With HSE06, we obtain for a Ni(Ti) center in rutile TiO2 in P42/mnm (charge -2, spin 1, about D2h symmetry, nucleus: Ti with 6 O at 1.87 to 2.01 Å, 2.9 Å from the atom with the most spin, mean of 2 alike) (remark: hardly checked against measurements for such a metal) an isotropic hyperfine parameter a for ⁴⁷Ti of 0.28 MHz and a dipolar hyperfine constant T for ⁴⁷Ti (A∥ = a_iso + 2T) of -0.17 MHz. Calculations on the Cl(C)–Ti(Si) pair in 4H-SiC (4H polytype, charge -1, spin 1, on the quasi-cubic site of C and the quasi-cubic site of Si, about Cs symmetry, nucleus: Ti with 4 C at 2.05 to 2.47 Å and 1 Cl at 2.37 Å, part of the defect and with the most spin) with DD-PBE0 on HSE06 geometries (remark: transition-metal guests' couplings missed their lab check; much of the isotropic part may be the PAW potential's error; the orbital term is left out, and may be large) yield an isotropic hyperfine parameter a for ⁴⁷Ti of 23.8 MHz. With PBEsol on HSE06 geometries, we obtain for Ti on Hf's site next to Zr on Hf's site in monoclinic HfO2 in P21/c (charge -1, spin 1/2, about C1 symmetry, nucleus: Ti with 7 O at 2.03 to 2.32 Å, part of the defect and with the most spin) (remark: transition-metal guests' couplings missed their lab check; much of the isotropic part may be the PAW potential's error; the orbital term is left out, and may be large) an isotropic hyperfine parameter a for ⁴⁷Ti of 32.7 MHz.